Computed values

β-ZrF4(-111) surface, top Zr atom (originally bonded to 6 F) carrying 1 CH3 (the surface has 1 F fewer), 1.80 nm² cell by r2SCAN+rVV10 -> Bader charge of the Zr atom 2.73 e, total Bader charge of the ligands -0.46 e, outward displacement of the Zr atom -0.04 Å, length of the Zr atom's shortest bond to the surface 1.98 Å, number of the Zr atom's remaining bonds to the surface 5
TiO2 in the rutile structure with Al on 1 of the Ti sites and F on 1 of the O sites in 8 formula units, lowest arrangement found, (101) film clamped to the lattice of RuO2, space group P1 by r2SCAN+rVV10 (remark: not checked against measurements; for one orientation of the dopants) -> mean bond length of Al 1.896 Å, shortest bond of Al 1.882 Å, effective coordination number of Al 6, largest displacement of Al from its ideal site 0.03 Å, mean bond length of Ti 1.936 Å, shortest bond of Ti 1.796 Å
bare Ru(0001), reaction [C2H3O2]* + Ru(chd)(CO)3 → [C2H3O2]Ru(chd)(CO)2* + CO (Ru(chd)(CO)3 = tricarbonyl(1,3-cyclohexadiene)ruthenium) at a full inhibitor layer of acetic acid (bound by AcOH → C2H3O2* + ½ H2; 7.6 per nm²), 1.57 nm² cell by r2SCAN+rVV10 (remark: not checked against measurements) -> reaction energy (from the separated reactants to the adsorbed products) 1.32 eV, reaction energy (from the separated reactants to the separated products) 1.47 eV
gaseous CrH2⁺, sextet, rearranged, cation of: chromium dihydride by ωB97X-D3(BJ) -> harmonic wavenumber (mode 1 of 3 in ascending order) 580 cm-1, harmonic wavenumber (mode 2 of 3 in ascending order) 861 cm-1, harmonic wavenumber (mode 3 of 3 in ascending order) 4103 cm-1
the Zr vacancy on Al/Zr-terminated L12 Zr3Al(100), top atoms shifted to the lowest form found in the cut's own cell by r2SCAN meta-GGA (remark: not checked against measurements; uses lower magnetic states in which it wasn't relaxed) -> Vineyard attempt frequency 160 THz, magnitude of the saddle's imaginary frequency 2.9 THz
SiO2 in the amorphous state, one Xe atom, at one cell's lowest site, centred 3.63 Å from the nearest atom of the undisturbed glass, closest contact Xe to O 3.64 Å, at rest by r2SCAN+rVV10 (remark: a learned potential made the glass) -> harmonic wavenumber of the guest with the glass held still (highest mode) 30 cm-1, harmonic wavenumber of the guest with the glass held still (2nd highest mode) 20 cm-1, harmonic wavenumber of the guest with the glass held still (3rd highest mode) 20 cm-1
disordered RuO2 layer on Ru(0001), with 3.8 OH per nm² (a model of ruthenium's native oxide), reaction O-H* + Ru(EtCp)2 → O-Ru(EtCp)* + EtCpH (Ru(EtCp)2 = bis(ethylcyclopentadienyl)ruthenium) at a full inhibitor layer of (dimethylamino)trimethylsilane (bound by SiMe3(NMe2) + H* → SiC3H9* + C2H7N; 2.5 per nm²), less one molecule per cell,, 1.57 nm² cell by r2SCAN+rVV10 (remark: an unconfirmed saddle; its electronic state is in doubt; one patch of a glass that a learned potential made) -> reacting H-C distance at the transition state 1.31 Å, reacting Ru-O distance at the transition state 2.01 Å, reacting O-H distance at the transition state 1.28 Å, reacting Ru-C distance at the transition state (shortest of 5) 2.19 Å, reacting Ru-C distance at the transition state (longest of 5) 3.04 Å
a free-standing (011) film of 8 cation layers cut from polar orthorhombic (Pca21) HfO2, polar axis c, with 1 × (O replaced by 2 F) on each face per 37 Å² cell by r2SCAN+rVV10 (remark: not checked against measurements; includes the effect of the field from its faces' net charge; it may have no barrier to the lower form; rough, as the bare film leaves this phase; only metastable) -> energy change from the bare film (per O replaced by 2 F, taking up HF and giving off H2O, negative if favorable) -2.270 eV
decomposition of adsorbed Mo(CH2CHCH2)4 to adsorbed Mo(CH2CHCH2)3 and adsorbed CH2CHCH2 on the Mo(110) surface by harmonic transition-state theory on RPBE//rev-vdW-DF2 -> log10 of the forward rate constant in s⁻¹ (200 °C) 7.7, log10 of the forward rate constant in s⁻¹ (300 °C) 8.6, log10 of the forward rate constant in s⁻¹ (400 °C) 9.3, log10 of the backward rate constant in s⁻¹ (300 °C, per site at unit coverages) -22.2, log10 of the reaction probability per collision from the gas (300 °C) -3.2
pair of neutral Ne and Ag atoms in vacuum, lowest electronic state found, classical scattering by the repulsive part of the potential, by centre-of-mass energy by scalar-relativistic PBE0 (remark: not checked against measurements) -> momentum-transfer cross section (at 100 eV) 3.31 Å², momentum-transfer cross section (at 300 eV) 1.93 Å², momentum-transfer cross section (at 1000 eV) 0.960 Å², momentum-transfer cross section (at 3000 eV) 0.451 Å²
wurtzite AlN with Zn on 16.7% of the cation sites and Zr on 16.7% of the cation sites, (0001) film at 0% biaxial strain, one quasi-random Al32Zn8Zr8N48 cell by GGA-PBEsol (remark: the same calculation in r2SCAN+rVV10 missed its lab check) -> electromechanical coupling kt² 13.4 %
non-crystalline InGaZnO4 with 6.9 surface OH per nm², reaction O-H* + O-AlMeCl* → (O)2AlCl* + CH4 (later ligand exchange; following O-H* + AlMe2Cl → O-AlMeCl* + CH4; the grafted Al is bonded to one O and one OH of the surface), 1.16 nm² cell by rev-vdW-DF2//r2SCAN+rVV10 (remark: r2SCAN+rVV10 missed its lab check on barriers; one patch of a glass that a learned potential made) -> activation barrier 1.25 eV, reverse barrier (from the adsorbed products) 0.92 eV
amorphous indium gallium zinc oxide with an atomic ratio of In:Ga:Zn = 1:1:4, In atom (bonded to 6 O; 2.13 Å from the defect) at an O vacancy holding one H (charge -1; as H on metal; the missing O was bonded to 4 Zn; nearest metals Zn at 1.5 Å, Zn at 1.7 Å, In at 2.1 Å, Zn at 2.7 Å and Zn at 3.3 Å) by LAK on r2SCAN geometries (remark: such values missed their lab check, which had only other elements; a learned potential made the glass; it may ionize in a larger cell; metals trap two of the electrons, and in HSE06 such forms are almost never as stable as charge +1) -> quadrupole coupling C_Q of ¹¹⁵In 283 MHz
gaseous molybdenum hexafluoride (MoF6), F atom (bonded to Mo; one of 6 alike), isolated molecule by HSE06 ΔSCF on r2SCAN+rVV10 geometries (remark: its lab check passed, but lacked some of these elements) -> core-level F 1s binding energy (from the vacuum level, calibrated to one measured line) 693.21 eV, core-level F 1s binding-energy shift (relative to F bonded to H in gaseous HF) -1.10 eV
amorphous indium gallium zinc oxide with an atomic ratio of In:Ga:Zn = 4:1:1, In atom (bonded to 4 O; 3.06 Å from the defect) at an O vacancy holding one H (charge +1; as H on metal; the missing O was bonded to 3 In and 1 Ga; nearest metals In at 2.1 Å, Ga at 2.2 Å, In at 2.3 Å, In at 2.7 Å and Zn at 3.0 Å) by r2SCAN meta-GGA (remark: not checked against measurements; a learned potential made the glass; without the cell's charged background, about 0.2 eV higher per unit of positive charge; with the core hole its sign may differ) -> initial-state In 1s binding-energy shift (relative to its element's mean in the defect-free film) 0.49 eV, initial-state In 1s binding-energy shift (relative to the same atom without the defect) 0.04 eV
pair of neutral O and Ir atoms in vacuum, lowest electronic state found, relative to the separate atoms by scalar-relativistic PBE0 (remark: not checked against measurements; lacks spin-orbit coupling, which matters here) -> interaction energy (0.8 Å apart) 150.2 eV, interaction energy (0.9 Å apart) 84.15 eV, interaction energy (1 Å apart) 46.38 eV, interaction energy (1.1 Å apart) 23.97 eV, interaction energy (1.2 Å apart) 10.53 eV, interaction energy (1.3 Å apart) 2.675 eV
hydroxylated (0001) surface of α-Al2O3 with a bridging OH coverage of 15.3 per nm², ordered monolayer of the silanetriol C10H7F17O3Si (O-H* + R-Si(OH)3 → O-Si(OH)2R* + H2O, R = 1H,1H,2H,2H-perfluorodecyl), 3.41 molecules per nm², 2 per cell by optB88-vdW on rev-vdW-DF2 geometries (remark: not checked against measurements; the silanes aren't cross-linked) -> reaction energy per molecule (from the uncoated surface and the gas, negative if favourable) -1.57 eV
Ge-H bond cleavage in Ge(SiH3)F2-H (SiGe cluster model) by aqueous HF, 3 further explicit waters, etchant at 1 mol/L, associative path by DLPNO-CCSD(T)/CBS//B3LYP-D4 plus ωB97M-V/SMD solvation (remark: this method missed its lab check; the change with temperature is unreliable; ωB97M-V's barriers for Ge and SiGe are far above those from measured etch rates) -> log10 of the Eyring rate per bond in s⁻¹ (80 °C, 1 mol/L of etchant) -8.4
gaseous SiH2(NCMe)⁻, doublet, in loosely held pieces, anion of: (acetonitrile)dihydridosilicon by ωB97X-D3(BJ) -> Hirshfeld charge on the Si atom -0.55 e, Hirshfeld spin population on the Si atom 0.86
tetragonal (P42/nmc) ZrO2 with Ti on 12.5% of the cation sites, clamped to the polar phase's (001) plane at -2% biaxial strain, in its own lowest orientation, one quasi-random Zr28Ti4O64 cell by r2SCAN+rVV10 (remark: not checked against measurements) -> shortest edge of the pseudocubic cell 4.916 Å, middle edge of the pseudocubic cell 5.126 Å, longest edge of the pseudocubic cell 5.155 Å
initially clean bixbyite In2O3(111) with 20.3 adsorbed H atoms per nm², 1.78 nm² cell by rev-vdW-DF2//r2SCAN+rVV10 (remark: a rebuilt layer, which a real surface needn't reach; electrons probably enter the slab's conduction band, so it's sensitive to the cell and method) -> shift of the vacuum level from the unmodified surface (against the potential deep in the slab) -1.05 eV
gas-phase dissociation ZnCl2(NHMe2) → ZnCl2 + HNMe2 by ωB97M-V//ωB97X-D3(BJ) (remark: not checked against measurements) -> bond dissociation energy at 0 K 1.05 eV
Si(100)-(2×1), with one F on each dimer atom, etch step F2(g) → F (on a further Si) + F (on its neighbour Ge and a further Si), with the surface's Ge-Si parted (the first reaction of F2 near the Si-Ge back bond of (*Ge)2SiF2; once the site has reacted with 1 F2; Ge in place of two of the site's Si neighbours), 1.18 nm² cell by r2SCAN+rVV10 (remark: this method missed its lab check on barriers; another bond may react more easily; the saddle may be that of another motion) -> activation barrier (from the adsorbed state) 0.03 eV, transition-state energy (relative to the separated reactants) -0.15 eV, reverse barrier 5.58 eV, overall barrier (largest rise from any state to a later one) 0.03 eV
Σ9 (552)/(-1-12) asymmetrical [1-10] tilt grain boundary in fcc copper by r2SCAN meta-GGA (remark: this method missed its lab check; may depend on the cell's size) -> grain boundary energy 0.834 J/m², excess volume per area 0.17 Å